Computed values

formula & space group & system & theory & remark & result \\
\hline
WC-type TaC & P-6m2 & - & GGA-PBE & - & DOS within ~0.4 eV of E$_F$ 0.756 states/eV per atom \\
SnS2 & - & sheet, two layers, turned 180°, S over a deeper S & PBE+D3(BJ) & - & theoretical minimum direct band gap 1.672 eV \\
ZnSnSbAs & #24 & (1,1) superlattice & GGA-PBEsol & - & DOS within ~0.4 eV of E$_F$ 0.067 states/eV per atom \\
PtSSe & - & ultrathin sheet, parallel bilayer, Se-on-Se stacking & PBE+D3(BJ) & doubtful & electron affinity (EA) 5.32 eV \\